Calculated properties

transition-state theory on rev-vdW-DF2//r2SCAN+rVV10 (no better than guessing on published processes) run on bare W(110) vs. β-Si3N4(0001) (6.0 nm⁻² OH, 6.0 nm⁻² NH), initial uptake of tetrakis(dimethylamido)hafnium after the inhibitor bis(dimethylamino)dimethylsilane (100 Pa; a full layer wherever it stays), 10 Pa precursor partial pressure (remark: this method missed its lab check on sticking probabilities; first steps on ideal surfaces, not a film's selectivity; the slab has a lower form; this approach missed its lab check on selectivity; uptake on W(110) may be too high; uptake on hydroxylated Si3N4 is rough) finished: log10 of the uptake rate on W(110) over that on hydroxylated Si3N4 at 150 °C = -21.8, log10 of the uptake rate on W(110) over that on hydroxylated Si3N4 at 250 °C = -19.7, log10 of the uptake rate on W(110) over that on hydroxylated Si3N4 at 350 °C = -17.9